Computed values

Cr2P in P21/m, no spin
functional: DFT (r2SCAN)
shear modulus: 132 GPa
Young's modulus: 332 GPa

Ca₂YAgHg₂O₆ in P2₁/m
functional: DFT (r2SCAN)
density: 6.30 g/cm³
energy above competing phases: 16 meV/atom
cohesive energy: 4.52 eV/atom

Pb₂YSbO₆ in P2₁/c
functional: G0W0 with spin-orbit coupling
calculated band gap: 4.0 eV

V₂O₅ (110) in Fdd2, on: anion
functional: r2SCAN+U
adsorption energy of H on an anion: -1.46 eV

KSc₁₂S₁₆ (0001) in R3̄m
functional: r2SCAN+rVV10
surface energy: 0.2 J/m²

W₂Re₃O₂N₈H₅ in Cm
functional: hybrid DFT (HSE06)
calculated least direct gap: 2.61 eV

Ta₄Au₄C₃ in R3̄m
functional: DFT (r2SCAN)
energy of formation: -0.5 eV per atom

InBO3 in P-31c
functional: hybrid DFT (HSE06)
energy of formation: -2.1 eV per atom